Calculated properties

Calculations on a Ta–La defect pair ($\mathrm{Ta_{Zr}}$–$\mathrm{La_{Zr}}$) in monoclinic ZrO$_{2}$ (charge-state-specific ground-state geometry) with HSE (remark: the supercell may bias an open shell's anisotropy; it may have changed its form; not checked against measurements) yield an ε(0/-1) − E$_{VBM}$ at -2% biaxial (001) strain of 4.949 eV.
Calculations on the reaction O-Fe(iPr-amd)* + NH3 → O-Fe(NH2)* + HiPr-amd (co-reactant's ligand exchange; following O-H* + Fe(iPr-amd)2 → O-Fe(iPr-amd)* + HiPr-amd; the grafted Fe is bonded to one O and one OH of the surface; iPr-amd = N,N'-diisopropylacetamidinato) on α-cristobalite SiO$_{2}$(101) terminated by 4.9 non-geminal single silanol groups per nm² (surface cell area 1.63 nm²) with transition-state theory on HSE06-D3(BJ)//r2SCAN+rVV10 (remark: r2SCAN+rVV10 missed its lab check on barriers; the products lie above the transition state) yield a log10 of the rate coefficient in s⁻¹ for crossing the barrier out of the adsorbed state at 400 °C of 6.7.
With r2SCAN-D4//ωB97X-D3(BJ), we obtain for the gas-phase ligand-exchange reaction Hf(C$_{2}$H$_{5}$)$_{2}$F$_{2}$ + Zn(C$_{2}$H$_{5}$)$_{2}$ → Hf(C$_{2}$H$_{5}$)$_{3}$F + Zn(C$_{2}$H$_{5}$)F (remark: not checked against measurements) a ΔH$_{r}$(T = 298 K) of 122.1 kJ/mol.
Calculations on thermal ALD of Ir on Ir(100) from Ir(CH2CHCHCH2)Cp, then H2O (doses: 10 Pa for 2 s then 100 Pa for 10 s, with 5 s purges) with a mean-field microkinetic model on optB88-vdW//rev-vdW-DF2 (worse than guessing on published processes) (remark: this model missed its lab check; the model has no sink for the precursor's carbon, so any that stays limits growth) yield an ALD window lower temperature limit, 50–400 °C scan of 225 °C.
Calculations on amorphous Si$_{2}$N$_{2}$O with one added Pt atom (averaged over the lowest-energy site in each cell) with HSE06 on r2SCAN geometries (remark: not checked against measurements; a learned potential made the glass; the guest binds to a flaw of the glass in some cells) yield a trap level E$_{t}$ − E$_{v}$ (+2/+1) of 0.67 eV, a trap level E$_{t}$ − E$_{v}$ (+1/0) of 0.80 eV and a trap level E$_{t}$ − E$_{v}$ (0/-1) of 3.44 eV.
Calculations on AgScP$_{2}$Se$_{6}$ monolayer, CuInP$_{2}$S$_{6}$ structure type (upward dipole, relaxed starting from a polar structure) with GGA-PBEsol (remark: not checked against measurements; it has no polar well) yield a valence-band maximum (VBM) vs. vacuum above the slab of -5.614 eV and a conduction-band minimum (CBM) measured from the upper-surface vacuum level of -4.062 eV.
Calculations on a Ti dopant on a La site ($\mathrm{Ti_{La}}$) in hexagonal La$_{2}$O$_{3}$ (charge 0, spin 1/2, about Cs symmetry, nucleus: O with 1 Ti at 1.98 Å and 3 La at 2.36 to 2.37 Å, 1.98 Å from the atom with the most spin) with DD-PBE0 on HSE06 geometries yield an isotropic hyperfine interaction with the oxygen-17 nucleus of 0.63 MHz, a ¹⁷O anisotropic HFCC A$_{aniso}$ (A∥ = A$_{iso}$ + 2A_aniso) of -6.07 MHz and a net unpaired spin inside the atomic Voronoi polyhedron of 0.036 electrons.
With HSE, we obtain for a W dopant on a Hf site ($\mathrm{W_{Hf}}$) in o-HfO$_{2}$ [Pca2$_{1}$] (charge -1, spin 3/2, about C1 symmetry, nucleus: O with 2 Hf at 2.09 to 2.11 Å and 1 W at 2.13 Å, 2.13 Å from the atom with the most spin) (remark: the electron may be partly the host's own) an atomic p spin population ρ$_{p}$ (PAW sphere) of 0.016 electrons.
Calculations on cleavage on the (001) plane of TiO$_{2}$ [P4$_{2}$/mnm] (rutile structure, cleaved between atomic layers 1.48 Å apart, both surfaces terminated by Ti and O) with r²SCAN (remark: on a k-mesh that may miss the band edges) yield a computed E$_{g}$ with the two halves rigidly pulled apart by 1.05 Å of 2.08 eV, a computed E$_{g}$ with the two halves rigidly pulled apart by 1.4 Å of 1.94 eV, a computed E$_{g}$ with the two halves rigidly pulled apart by 1.9 Å of 1.82 eV, a computed E$_{g}$ with the two halves rigidly pulled apart by 2.6 Å of 1.74 eV and a computed E$_{g}$ with the two halves rigidly pulled apart by 3.6 Å of 1.70 eV.
Calculations on an intermediate of the gas-phase ligand exchange Pt(CH3)3Cp + AlCl3 → Pt(CH3)3Cl + AlCpCl2 (S = 0, new bonds formed and old bonds not yet broken) with ωB97X-D3(BJ) yield a r_Pt–C (bond cleaved in the reaction) of 2.60 angstrom, a Mayer bond order of the Pt–C bond broken in the reaction of 0.42, a r_Al–Cl (bond cleaved in the reaction) of 2.19 angstrom, a Mayer bond order of the Al–Cl bond broken in the reaction of 0.92, a distance between the Pt and Cl atoms that become bonded in the reaction of 2.53 angstrom and a Pt-Cl Mayer bond order (bond formed by the reaction) of 0.28.
Calculations on a surface Ge atom (bonded to 3 Ge, and to Cl of the adsorbate; 0.6 Å below the adsorbate-free surface's top heavy atom) beside intact adsorbed AlMe2Cl on bare Ge(100), with buckled dimers (p(2×2)) (coverage 0.78 per nm²) with r2SCAN+rVV10 (remark: at best metastable, as a reacted form is lower) yield a shortest Ge–Ge bond of 2.45 angstrom, an upper end of the Ge–Ge bond-length range of 2.58 angstrom and a distance from surface Ge to the bonded Cl atom of the adsorbate of 2.42 angstrom.
With GGA-PBEsol, we obtain for a lone gallium adatom on otherwise adsorbate-free β-Si$_{3}$N$_{4}$(0001) (remark: the same calculation in r2SCAN+rVV10 missed its lab check on metal adatoms; a lower site may have been missed; the adatom is metastable, as it's lower once it enters or rearranges the surface; the surface is metastable, as it has a lower form) an E$_{ad}$, free-atom reference (negative for exothermic adsorption) of -3.093 eV.
With LAK on r2SCAN geometries, we obtain for an O atom (bonded to 2 In and 2 Zn; 3.75 Å from the defect) at an O vacancy holding two H (charge 0; as two H on metals; the missing O was bonded to 4 In; nearest metals In at 2.1 Å, In at 2.2 Å, In at 2.5 Å, In at 2.5 Å and Ga at 3.6 Å) in amorphous In-Ga-Zn-O (In:Ga:Zn = 3:1:2) (remark: such values missed their lab check; a learned potential made the glass) an oxygen-17 quadrupolar coupling C_Q of 2.47 MHz.
With LAK with a full core hole on r2SCAN geometries, we obtain for the O atom (of those within 4 Å) whose 1s level changes most at an O vacancy (charge 0) in amorphous In-Zn mixed oxide with a molar In-to-Zn ratio of 1:5 (remark: such values missed their lab check; a learned potential made the glass; some sites may ionize in a larger cell; some sites include a lasting rearrangement of the glass) a defect-induced shift of the O K-edge XANES centroid for the same atom (mean of 24 sites) of -0.05 eV, an O K-edge XAS center-of-mass shift relative to the same atom with no defect (bottom of the range over 24 sites) of -0.54 eV, a highest value over 24 sites of the oxygen K-edge X-ray absorption centroid shift, referenced to the same atom without the defect of 0.34 eV, a standard deviation (1σ) of the O K-edge absorption centroid shift over 24 sites of 0.22 eV, an average shift in the center of gravity of the O K-edge absorption relative to the same atom without the defect (9 sites with 1 In and 3 Zn nearest neighbors) of -0.05 eV and a shift of the O K-edge absorption centroid relative to the same atom without the defect, mean over the 8 sites bonded to 4 Zn of -0.04 eV.
Calculations on the aqueous conversion of [Ru(C6H4O2)2(OH)(H2O)]²⁻ (octahedral, doublet, ligand bound by 4 phenolic O) to [Ru(C6H4O2)2(OH)]²⁻ (square pyramidal, quartet, ligand bound by 4 phenolic O) (balanced by liquid water; ligand, in any protonation state: catecholate) with PBE0-D3(BJ)/SMD//B3LYP-D4 with no outer waters (remark: not checked against measurements) yield a standard ΔG at 25 °C of 43.0 kJ/mol.
With r²SCAN, we obtain for one water molecule incorporated either molecularly or dissociatively (two OH) in amorphous GaZnO of composition Ga:Zn = 1:1 (averaged over sites lining the voids) (remark: a learned potential made the glass; not checked against measurements, and a related check on crystals missed) a reaction energy for dissociation of the molecule into two hydroxyls of -0.34 eV.